DFT results

Q: What does a learned potential give for amorphous As27Se73?
A: The ρ is 4.211 g/cm3, the atomic number density is 32.57 atoms/nm³ and the average coordination is 2.272.

Task: estimate the r2SCAN+rVV10 result for Al₄₁.₃O₅₂.₃N₆.₅ glass (remark: a learned potential made the glass).
Answer: ρ 3.136 g/cm3, E 174 GPa, avg. CN of cations 4.49, mean bond length ⟨d⟩ 1.819 Å and formation energy -2.99 eV per atom

Q: What does r2SCAN+rVV10 give for amorphous Si50Te50 oxide (remark: a learned potential made the glass)?
A: The ρ is 4.122 g/cm3, the E is 54.7 GPa, the avg. CN of cations is 4.08, the mean bond length ⟨d⟩ is 1.795 Å and the formation energy is -2.00 eV per atom.

Q: What does r2SCAN+rVV10 give for Sn-Zn-W-Al-O glass (cation ratio Sn:Zn:W:Al = 41:21:20:18) (remark: a learned potential made the glass)?
A: The ρ is 6.040 g/cm3, the E is 103 GPa, the avg. CN of cations is 5.24, the mean bond length ⟨d⟩ is 1.966 Å and the formation energy is -2.08 eV per atom.